Crystal; Case; Theory; Remark; Force pulling the departing fragment back (at 109.49 fs) [eV/Å]; Force pulling the departing fragment back (at 145.04 fs) [eV/Å]; Force pulling the departing fragment back (at 184.38 fs) [eV/Å]; Force pulling the departing fragment back (at 212.8 fs) [eV/Å]; Force pulling the departing fragment back (at 244.82 fs) [eV/Å]; Force pulling the departing fragment back (at 286.74 fs) [eV/Å]
bare a-HfO2 modified by 2:1 Br-for-O replacement (0.8/nm²); recoil ejection of Hf from the surface, kick along the outward normal to the Hf atom, which has 5 Hf-O and 1 Hf-Br bonds to the surface and lies 1.65 Å below the highest atom, 1.19 nm² cell at 0 K, one trajectory after a recoil of 19.2 eV, the departing fragment being the kicked atoms with any ligands that hung on them, less any that have broken away; r2SCAN molecular dynamics; a learned potential made the glass; 1.31; -0.13; -1.48; 0.64; -0.98; 0.36